Simulation summary

* Si dangling bond (backed by two Si and one Ge) with P in place of the Si near the interface of SiO2 on Si0.5Ge0.5(001) strained to Si, 0.8 Å from interface 2 on the Si₀.₅Ge₀.₅ side: HSE06 hybrid DFT (remark: one site in one model; shallow levels aren't counted) stable charge across the gap of Si0.5Ge0.5 0.00 e